{"compound": "FeCoSi", "space_group": "P6_3/mmc, #194", "method": "r2SCAN", "total magnetic moment per atom [μB per atom]": 1.09}
{"compound": "LaPt4Zn6", "space_group": "P-6m2", "method": "r2SCAN", "average QTAIM charge of La [e]": 1.70, "average QTAIM charge of Pt [e]": -1.11, "average QTAIM charge of Zn [e]": 0.46}
{"compound": "Na3Sr3SbAs2", "space_group": "P-62m, #189", "method": "r2SCAN+rVV10", "Sb 5s orbital occupancy per atom": 1.7, "barycentre of the filled part of the Sb 5s band referenced to the valence band edge E_v [eV]": -8.29, "Sb 5p orbital occupancy per atom": 4.9, "barycentre of the filled part of the Sb 5p band referenced to the valence band edge E_v [eV]": -1.36, "As 4s orbital occupancy per atom": 1.8, "barycentre of the filled part of the As 4s band referenced to the valence band edge E_v [eV]": -9.30}
{"compound": "YAlGe", "space_group": "I4/mmm, #139", "method": "r2SCAN", "unscreened intraband plasma energy [eV]": 4.29, "lowest plasmon frequency [eV]": 15.56, "solar absorptance of an opaque sample [%]": 46, "T_lum (film thickness 10 nm) [%]": 25, "hyperbolic bandwidth [eV]": 0.00, "average interband ε₂ between 800 and 2500 nm": 24}
{"compound": "La4CO3", "space_group": "Cmmm, #65", "method": "r2SCAN", "O 2p orbital occupancy per atom": 4.8, "E_F-referenced center of mass of the occupied O 2p partial DOS [eV]": -4.86}
{"compound": "PtIn6Bi2", "space_group": "P-62m, #189", "method": "r2SCAN+rVV10", "optical absorption per unit volume of a small spherical particle in water between 400 and 700 nm [μm²/μm³]": 9.9, "optical absorption per unit volume of a small spherical particle in water between 700 and 1350 nm [μm²/μm³]": 2.6}
{"compound": "Sc2MgRh4Zn", "space_group": "R-3m, #166", "method": "r2SCAN", "Re ε_r at 633 nm wavelength": -5.1, "imaginary part of the dielectric function at 633 nm": 14}
{"compound": "Ba6O5Se", "space_group": "C2/m, #12", "method": "r2SCAN", "m_e* along [101] [m0]": 0.44, "electron mass parallel to the b-axis [m0]": 0.46, "electron effective mass along a direction 2° from [10−1] [m0]": 0.91}
{"compound": "BaSrGa2Al2", "space_group": "P4mm", "method": "r2SCAN", "density of electronic states at ε_F [per eV per atom]": 0.16}
{"compound": "Y2MoRu5B2", "space_group": "P4/mbm", "method": "r2SCAN", "reflectivity for light of wavelength 450 nm [%]": 58, "reflectivity for light of wavelength 550 nm [%]": 58, "reflectivity for light of wavelength 633 nm [%]": 56, "reflectivity for light of wavelength 650 nm [%]": 55}
{"compound": "CeAg3F8", "space_group": "R-3m, #166", "method": "HSE06", "magnitude of the largest Ag magnetic moment within atomic spheres [μ_B]": 0.24}
{"compound": "CsCuPSe3", "space_group": "P2_1/c, #14", "method": "r2SCAN+rVV10", "volume per atom [Å^3/atom]": 27.8}
{"compound": "Sr2P3", "space_group": "P2_1/c, #14", "method": "r2SCAN+rVV10", "shear modulus μ [GPa]": 29.1, "Young's modulus E [GPa]": 72.4, "ν": 0.24, "mass density [g cm⁻³]": 3.63, "hydrostatic bulk modulus [GPa]": 46.7, "universal anisotropy index A^U": 0.22}
{"compound": "CaRh5P2", "space_group": "Immm, #71", "method": "r2SCAN", "Rh 4d orbital occupancy per atom": 8.3, "E_F-referenced center of mass of the occupied Rh 4d partial DOS [eV]": -2.66, "P 3p orbital occupancy per atom": 3.4, "E_F-referenced center of mass of the occupied P 3p partial DOS [eV]": -5.33}
{"compound": "LiCaBr3", "space_group": "P21/m", "method": "r2SCAN+rVV10", "VB1–VB2 splitting [eV]": 0.02}
{"compound": "V3MoGa2C2", "space_group": "P3m1, #156", "method": "r2SCAN", "resistivity–mean free path product along the worst axis [×10⁻¹⁶ Ω m²]": 42.4, "charge-current spin polarization P_j [%]": 0.0}
{"compound": "Ga4Bi3As", "space_group": "P-43m", "method": "r2SCAN+rVV10", "imaginary part of the interband dielectric function at 0.5 eV": 6.0, "imaginary part of the interband dielectric function at 0.75 eV": 7.4, "imaginary part of the interband dielectric function at 1 eV": 17, "imaginary part of the interband dielectric function at 1.25 eV": 21, "imaginary part of the interband dielectric function at 1.5 eV": 16, "imaginary part of the interband dielectric function at 2 eV": 12}
{"compound": "Na4Ga3Si3O12Br", "space_group": "P-43n", "method": "r2SCAN", "shear modulus μ [GPa]": 24.8, "Young's modulus E [GPa]": 65.5, "ν": 0.32, "mass density [g cm⁻³]": 2.99, "hydrostatic bulk modulus [GPa]": 60.5, "universal anisotropy index A^U": 0.27}
{"compound": "Y2Fe14Ga3C2", "space_group": "C2/m, #12", "method": "r2SCAN", "minimum Fe–C interatomic distance [Å]": 1.89, "minimum Fe–Fe interatomic distance [Å]": 2.33, "minimum Fe–Ga interatomic distance [Å]": 2.47, "minimum Y–C interatomic distance [Å]": 2.52}
{"compound": "Sr2Pd3ZnGe4", "space_group": "P-4m2", "method": "r2SCAN", "shear modulus μ [GPa]": 32.0, "Young's modulus E [GPa]": 85.4, "ν": 0.34, "mass density [g cm⁻³]": 7.12, "hydrostatic bulk modulus [GPa]": 86.8, "universal anisotropy index A^U": 0.45}
{"compound": "Ca5Au4Ga", "space_group": "P4/mmm, #123", "method": "r2SCAN", "density of electronic states at ε_F [per eV per atom]": 0.58}
{"compound": "WTe3O12", "space_group": "P-1", "method": "r2SCAN", "electron effective mass along a direction 20° from [011] [m0]": 0.61, "electron effective mass along a direction 13° from [1−11] [m0]": 0.79, "electron effective mass along a direction 21° from [11−1] [m0]": 1.1}
{"compound": "Ca2Ni2Rh", "space_group": "Immm, #71", "method": "r2SCAN", "bulk modulus [GPa]": 83}
{"compound": "B3 ZnO", "method": "r2SCAN", "electron effective mass for density of states calculations [m0]": 0.19, "effective conduction band density of states (300 K) [cm⁻³]": 2e+18, "effective mass of holes [m0]": 1.6, "density of states effective mass of holes [m0]": 3.9, "effective DOS N_v (T = 300 K) [cm⁻³]": 2e+20, "VB1–VB2 splitting [eV]": 0.00, "lab value": "ZnO (wurtzite, P63mc): hole mass 0.59 m_e"}
{"compound": "Ni5InAs", "space_group": "P4/mmm", "method": "r2SCAN", "avg. Bader vol. (Ni) [Å³]": 12.1, "avg. Bader vol. (In) [Å³]": 14.4, "avg. Bader vol. (As) [Å³]": 14.7}
{"compound": "CsRb2VSe4", "space_group": "I-42m, #121", "method": "HSE06", "calculated lowest direct bandgap [eV]": 2.12, "calculated band gap with SOC [eV]": 2.08}
{"compound": "Ba5Y", "space_group": "P4/mmm, #123", "method": "r2SCAN", "magnetic moment on the yttrium atom [μ_B]": 0.39}
{"compound": "Nb12PtZn3", "space_group": "Pmmm, #47", "method": "r2SCAN", "electronic density of states N(E_F) with SO coupling [per eV per atom]": 0.99, "atomisation energy per atom including spin-orbit effects [eV per atom]": 5.51}
{"compound": "Ba6PoSe5", "space_group": "C2/m, #12", "method": "r2SCAN+rVV10", "EFG V_zz (Po) [×10²¹ V/m²]": -0.70, "η of the EFG at Po": 0.13}
{"compound": "TmAcW2N6", "space_group": "C2/c, #15", "method": "r2SCAN", "hole mass along an axis tilted 23° from [10−1] [m0]": 0.76, "b-axis hole effective mass [m0]": 1.5, "hole mass along an axis tilted 9° from [101] [m0]": 2.8}
{"compound": "CsTiSnCl6", "space_group": "C2, #5", "method": "r2SCAN+U+rVV10", "mean Ti spin moment together with the spin it induces in its surroundings [μ_B]": 1}
{"compound": "Ca4AsSe2Cl", "space_group": "I4/mmm", "method": "r2SCAN+rVV10", "electron effective mass [m0]": 0.41}